DFT results

Crystal  Space group  Method  G [GPa]  Elastic modulus [GPa]  ν  ρ [g/cm3]  Bulk modulus of elasticity [GPa]  A$_{U}$
Ba$_{2}$MgZrSe$_{5}$  Cmc2$_{1}$, No. 36  r2SCAN+rVV10  22.7  57.7  0.27  5.10  40.8  0.44
MgTiIrIn  P4mm, No. 99  r²SCAN  59.5  148  0.25  8.88  91.0  0.91
SrMnCuAs$_{2}$  I-4m2, No. 119  r²SCAN  26.0  68.0  0.31  5.74  58.5  0.78
C25H35NO4  P1  r2SCAN+rVV10  4.5  11.7  0.30  1.26  9.6  2.1
CuMg$_{14}$NiO$_{16}$  Pmmm, No. 47  r2SCAN+U  126  302  0.20  4.01  170  0.16
ordered Mg$_{0.5}$Cd$_{0.5}$S  C2/m, No. 12  r²SCAN  19.9  54.1  0.36  3.67  62.7  1.2
Pd$_{2}$AgAu$_{3}$  Fddd, No. 70  r²SCAN  40.1  111  0.38  15.3  156  0.96
ScNiRuSi$_{2}$  I-4m2, No. 119  r²SCAN  86.8  222  0.28  5.93  169  0.28
AgAlP$_{2}$O$_{7}$  P2$_{1}$/c, No. 14  r²SCAN  57.4  147  0.28  4.19  109  0.44
CaV$_{2}$Al$_{4}$  I4/mmm, No. 139  r²SCAN  72.4  171  0.18  3.38  88.9  0.18
ZnIn$_{2}$SnF$_{6}$  R-3, No. 148  r²SCAN  15.4  41.7  0.35  5.47  47.2  1.9
HfTiMn2Ir2Al2  P-4m2  r²SCAN  67.8  179  0.32  10.6  164  2.7
C$_{4}$H$_{22}$Cl$_{3}$O$_{10}$Pr  P-1, No. 2  r2SCAN+rVV10  11.0  29.1  0.32  2.12  26.6  0.80
Sc$_{3}$Ni$_{2}$Ag$_{3}$  P-62m, No. 189  r²SCAN  35.4  94.8  0.34  6.90  96.6  0.20
CaZnSi  P6$_{3}$/mmc, No. 194  r²SCAN  49.0  116  0.18  3.51  56.1  0.74
Ag$_{4}$Zn$_{3}$  I4/mmm, No. 139  r²SCAN  29.3  80.3  0.37  9.39  103  2.9
Zn$_{3}$MoN$_{4}$  Pmn2$_{1}$, No. 31  r²SCAN  64.2  170  0.32  5.97  160  0.09
Y2FeCoSi2  P-4m2  r²SCAN  66.5  161  0.21  5.47  91.1  0.56
Mg$_{3}$Mn$_{5}$O$_{4}$(BO$_{3}$)$_{4}$  P1, No. 1  r2SCAN+U  65.7  169  0.29  3.88  127  0.82
Ta$_{2}$Pd$_{9}$Zn  P4/mmm, No. 123  r²SCAN  88.2  231  0.31  12.8  201  0.38
PtSi$_{2}$  C2/m, No. 12  r²SCAN  56.9  153  0.34  8.87  160  1.8
Mn$_{2}$TeSe$_{2}$  Immm, No. 71  r²SCAN  20.8  53.7  0.29  5.56  40.1  1.6
Sr10(PO4)6S  P-3  r²SCAN  41.1  105  0.28  4.07  77.4  0.03
LaYPd$_{2}$  Amm2, No. 38  r²SCAN  24.4  66.3  0.36  7.64  78.3  0.39